crystal & case & method & remark & result \\
\hline
Si & pair made of interstitial H and an Ag substitutional (H(i)–Ag(Si)), charge +1, spin 1/2, about C1 symmetry, nucleus: Si with 3 Si at 2.32 to 2.35 Å and 1 Ag at 2.52 Å, with the most spin & hybrid DFT (HSE06) & the isotropic part lacks core polarization & isotropic ²⁹Si hyperfine coupling a -110 MHz; axial ²⁹Si hyperfine coupling b (A∥ = a + 2b) -40.2 MHz \\
cleavage of the Si–Ge bond by aqueous F⁻ in the SiH(GeH3)F-GeH3 cluster model of SiGe & 3 extra explicit H2O, [etchant] = 1 M, associative pathway & LC-ωPBE-D3(BJ)/SMD//B3LYP-D4 & this method missed its lab check; ωB97M-V's barriers for Ge and SiGe are far above those from measured etch rates & Gibbs energy barrier at 25 °C (largest rise from the reactants or any minimum reached first) 65.2 kJ/mol; log10 of the Eyring rate per bond in s⁻¹ (25 °C, 1 mol/L of etchant) 1.4 \\